r2SCAN gives CdZn3S2Te2 (R3m) (remark: doubtful: the gap is so narrow that the bands may be inverted) an electron effective mass m* of 0.12 m0.
HSE03 gives PbHgS2 (Pmc2_1) an electron effective mass m* of 0.50 m0.
TASK predicts that ScIn2AlN4 (P2/m) has an electron effective mass m* of 0.21 m0.
PBEsol gives NaAsSe2 (R-3m) an electron effective mass m* of 0.14 m0.